Calculated properties

According to rev-vdW-DF2, the reaction Ru(PhEt)(chd)* → Ru(cyclo[C(CH2CH2)CHCHCHCHCH])(chd)* + H* on Ru(10-15) precovered with 5.9 NH per nm² (1.69 nm² cell, PhEt: ethylbenzene, chd: 1,3-cyclohexadiene) (remark: this method missed its lab check on clean surfaces' barriers; a bond is so stretched that an adsorbate may be little more than its pieces; the layer rearranges into a higher form than its reference, and a lower one may exist; an adsorbate's ring lies on the surface, and has nearly left its metal; it may split as it lands; the search may have missed a lower arrangement of the layer) has an activation barrier from the adsorbed reactant of 0.90 eV.

According to optB88-vdW//rev-vdW-DF2, the reaction MoH2Cp2* → MoH2(cyclo[CCHCHCHCH])(Cp)* + H* on Mo(321) precovered with 10.8 NH per nm² (simulation cell of 1.67 nm² in the surface plane) (remark: the same calculation in rev-vdW-DF2 missed its lab check on clean surfaces' barriers; a pose with a barely broken bond is lower; an adsorbed state may be short-lived) has an activation barrier from the adsorbed reactant of 1.36 eV.

According to rev-vdW-DF2, surface Al(CH3)3 splitting into Al(CH3)2 and CH3, all adsorbed, on Al/Ni-terminated NiAl(110) precovered with 3.2 PF3 per nm² (simulation cell of 0.94 nm² in the surface plane) (remark: this method missed its lab check on clean surfaces' barriers; it may split as it lands) has an activation barrier from the adsorbed reactant of 0.08 eV.

According to rev-vdW-DF2, the reaction Ru(acac)3* → Ru(acac)2* + acac* on Al-terminated RuAl(100) precovered with 11.2 H per nm² (1.61 nm² cell, acac: acetylacetonate) (remark: this method missed its lab check on clean surfaces' barriers) has an activation barrier from the adsorbed reactant of 0.69 eV.

According to optB88-vdW//rev-vdW-DF2, CCHCHC* → CHCHC* + C* on Rh(100) (remark: the same calculation in rev-vdW-DF2 missed its lab check) has an activation barrier from the adsorbed reactant of 1.35 eV.

At the r2SCAN+rVV10//rev-vdW-DF2 level, the reaction CH3CHCHCH2* → CH2CHCHCH2* + H* on Ir(100) (remark: the same calculation in rev-vdW-DF2 missed its lab check) shows an activation barrier from the adsorbed reactant of 0.32 eV.